Calculated properties

At the HSE06-D3(BJ)//r2SCAN+rVV10 level, 3-hexyne adsorbed on amorphous SiO2 film surface with an areal OH density of 4.1/nm² (supercell area of 1.45 nm²) (remark: not checked against measurements; one patch of a glass that a learned potential made; the slab has a lower form) shows an adsorption energy for molecular (undissociated) adsorption, negative if favorable of -0.93 eV.

At the r2SCAN+rVV10 level, MoCl5 adsorbed on a full inhibitor layer of trimethoxy(propyl)silane (bound by Si(nPr)(OMe)3 → SiC5H13O2* + CH2O* + ½ H2; 2.0 per nm²), less one molecule per cell, on pristine W(110) (supercell area of 1.48 nm²) (remark: not checked against measurements; the reference layer relaxed to a lower form) shows an adsorption energy for molecular (undissociated) adsorption, negative if favorable of -6.79 eV.

According to optB88-vdW//r2SCAN+rVV10, MoO2Cl2 adsorbed on a full inhibitor layer of acetylacetone (enol) (bound by Hacac → C5H7O2* + ½ H2; 2.5 per nm²) on pristine Ru(0001) (supercell area of 1.57 nm²) (remark: not checked against measurements) has an adsorption energy for molecular (undissociated) adsorption, negative if favorable of -1.00 eV.

At the optB88-vdW//r2SCAN+rVV10 level, H2 adsorbed on β-Si3N4(0001) with 6.0 OH and 6.0 NH per nm², carrying the product of O-H* + MoCl5 → O-MoCl4* + HCl (supercell area of 1.50 nm²) (remark: not checked against measurements; the precursor's own reaction is doubtful; the slab has a lower form) shows an adsorption energy for molecular (undissociated) adsorption, negative if favorable of -0.04 eV.